With HSE06, we obtain for tetragonal CrCu2 [No. 139] a highest zone-centre vibration of the computed cell of 235.1 cm⁻¹ and a largest spin moment on one atom of 3.840 μB.
Calculations on hexagonal Ga6IrTeSe [No. 189] with MACE-MPA-0 (machine-learned potential) yield a highest zone-centre vibration of the computed cell of 201.9 cm⁻¹ and an energy relative to the P-62c order of 1.713 meV/atom.
With PET-MAD-S 1.6 (machine-learned potential), we obtain for La2GaAl2Sn [Ama2] a highest zone-centre vibration of the computed cell of 313.9 cm⁻¹ and an energy relative to the P-6m2 order with 25% unlike pairs of -27.31 meV/atom.
With MACE-MPA-0 (machine-learned potential), we obtain for Ag2InGaSeTe3 [Cm] (Cm order with 50% unlike pairs) a highest zone-centre vibration of the computed cell of 230.0 cm⁻¹ and an energy relative to the P1 order with 67% unlike pairs of 27.18 meV/atom.
Calculations on orthorhombic BaCdMnO4 [No. 42] with PET-OMat-S (machine-learned potential) yield a highest zone-centre vibration of the computed cell of 606.9 cm⁻¹.
With r2SCAN, we obtain for tetragonal USn3 [No. 123] (remark: doubtful) a highest zone-centre vibration of the computed cell of 139.1 cm⁻¹.
With PET-OMat-S (machine-learned potential), we obtain for tetragonal LaNi2B2C [No. 139] a highest zone-centre vibration of the computed cell of 1263 cm⁻¹.
Calculations on monoclinic MgAg2SiTeSe3 [No. 9] with PET-OMAD-S (machine-learned potential) yield a highest zone-centre vibration of the computed cell of 361.3 cm⁻¹ and an energy relative to the Cm order with 67% unlike pairs of 126.5 meV/atom.
With MACE-MPA-0 (machine-learned potential), we obtain for monoclinic PbCdSn2TeSe3 [No. 5] a highest zone-centre vibration of the computed cell of 139.2 cm⁻¹ and an energy relative to the Pmmm order of -4.837 meV/atom.
Calculations on orthorhombic Re3Al5 [No. 65] with SevenNet-0 (machine-learned potential) (remark: doubtful: it relaxed to a cell whose proportions differ from the given one's by over 8%) yield a highest zone-centre vibration of the computed cell of 385.2 cm⁻¹.
With MACE-MPA-0 (machine-learned potential), we obtain for rhombohedral CaRuPb2O6 [No. 146] (R3 configuration, 43% heteroatomic pairs) a highest zone-centre vibration of the computed cell of 621.4 cm⁻¹ and an energy relative to the R-3 order with 57% unlike pairs of 31.23 meV/atom.
With PET-OMat-S (machine-learned potential), we obtain for KAlSeTe [P2221] a highest zone-centre vibration of the computed cell of 365.8 cm⁻¹ and an energy relative to the I212121 order of -3.983 meV/atom.
Calculations on monoclinic K2Au2ZrTe4 [No. 5] with r2SCAN yield a highest zone-centre vibration of the computed cell of 247.9 cm⁻¹.
Calculations on cubic TaGaF3 [No. 221] with PBEsol yield a highest zone-centre vibration of the computed cell of 411.8 cm⁻¹.
With MACE-MPA-0 (machine-learned potential), we obtain for tetragonal Zr2Nb2AlGa [No. 107] a highest zone-centre vibration of the computed cell of 265.2 cm⁻¹ and an energy relative to the P4/nmm order of 0.634 meV/atom.
With MACE-MPA-0 (machine-learned potential), we obtain for rutile TiO2 [No. 136] a highest zone-centre vibration of the computed cell of 774.4 cm⁻¹.
With SevenNet-0 (machine-learned potential), we obtain for tetragonal KRbLiHgF6 [No. 129] a highest zone-centre vibration of the computed cell of 379.1 cm⁻¹ and an energy relative to the F-43m order of -1.325 meV/atom.
Calculations on KAlF4 [P4/mbm] with PBEsol yield a highest zone-centre vibration of the computed cell of 653.7 cm⁻¹.
With PET-MAD-S 1.6 (machine-learned potential), we obtain for Ag2InAsS4 [Aem2] a highest zone-centre vibration of the computed cell of 368.1 cm⁻¹.
With MACE-MPA-0 (machine-learned potential), we obtain for rhombohedral BaGa2GeO6 [No. 146] (R3 configuration, 33% heteroatomic pairs) a highest zone-centre vibration of the computed cell of 628.5 cm⁻¹ and an energy relative to the R-3 order with 67% unlike pairs of 66.29 meV/atom.
Calculations on Cs2RbTaS2Se2 [Cmm2] with PET-OMat-S (machine-learned potential) yield a highest zone-centre vibration of the computed cell of 426.4 cm⁻¹ and an energy relative to the Fmm2 order of -7.655 meV/atom.
Calculations on trigonal ordered Sn0.5Si0.5O2 [No. 150] with rigid-ion Morse (force field) yield a highest zone-centre vibration of the computed cell of 1055 cm⁻¹.
Calculations on monoclinic Cs2SnBrCl3I2 [No. 8] with PET-OMat-S (machine-learned potential) yield a highest zone-centre vibration of the computed cell of 262.9 cm⁻¹ and an energy relative to the Fmm2 order of 1.799 meV/atom.
With PBEsol, we obtain for cubic ordered Mg0.5Zn0.5Pd [No. 221] a highest zone-centre vibration of the computed cell of 317.9 cm⁻¹ and an energy relative to the Fm-3m order of 4.335 meV/atom.
With PET-OMAD-S+D3(BJ) (machine-learned potential), we obtain for orthorhombic Rb3NbSe3Te [No. 36] (Cm configuration, 40% heteroatomic pairs) a highest zone-centre vibration of the computed cell of 327.8 cm⁻¹ and an energy relative to the R3m order of 6.359 meV/atom.
With MACE-MPA-0 (machine-learned potential), we obtain for Ti3V3MoCo [Fmmm] a highest zone-centre vibration of the computed cell of 281.9 cm⁻¹ and an energy relative to the R-3 order of 5.718 meV/atom.
Calculations on BaLaFeRuO6 [P-421m] with SevenNet-0 (machine-learned potential) yield a highest zone-centre vibration of the computed cell of 607.8 cm⁻¹ and an energy relative to the I-4 order of 3.967 meV/atom.
With SevenNet-l3i5 (machine-learned potential), we obtain for orthorhombic ordered Al0.5Ga0.5B2 [No. 70] a highest zone-centre vibration of the computed cell of 892.1 cm⁻¹ and an energy relative to the Immm order of -2.735 meV/atom.
Calculations on orthorhombic Ta2Ni3PdAu2 [No. 24] with EAM (force field) yield a highest zone-centre vibration of the computed cell of 222.9 cm⁻¹ and an energy relative to the C222 order of 10.32 meV/atom.
With MACE-MPA-0 (machine-learned potential), we obtain for orthorhombic Ag2CuAsS4 [No. 39] a highest zone-centre vibration of the computed cell of 307.9 cm⁻¹ and an energy relative to the I-4 order of 63.77 meV/atom.
Calculations on cubic HfPdAgAl [No. 215] with MACE-MPA-0 (machine-learned potential) yield a highest zone-centre vibration of the computed cell of 239.2 cm⁻¹ and an energy relative to the F-43m order of -3.484 meV/atom.
Calculations on MgO [Fm-3m] with optB88-vdW yield a highest zone-centre vibration of the computed cell of 575.8 cm⁻¹.